Calculated properties

r²SCAN+D3(BJ) run on SnZrS2Se2 (No. 2), substitutional Al on the Sn site (Al_Sn), 1 in every 4 substituted finished: lattice constant a = 3.676 Å, lattice constant b = 6.483 Å, lattice constant c = 12.67 Å, mean distance from the doped site to its 6 nearest neighbours = 2.531 Å, change in volume per atom = -2.457 %
HSE06 hybrid DFT run on CaGeO3 perovskite (Pnma), Pt substituting for Ca, 1 in 8 finished: lattice constant a = 5.261 Å, lattice constant b = 7.449 Å, lattice constant c = 5.260 Å, mean distance from the doped site to its 8 nearest neighbours = 2.484 Å, change in volume per atom = -0.246 %
DFT (PBEsol) run on L12 Ir3Ta (No. 221), substitutional Nb on the Ta site (Nb_Ta), 1 in every 8 substituted finished: substitution energy = 0.2 eV
BLYP run on Sr4Pt3Ga (Pmm2), neutral Sr vacancy (next to 2 Ga and 5 Pt), 32-atom cell finished: density of states within about 0.4 eV of the Fermi level = 0.442 states/eV per atom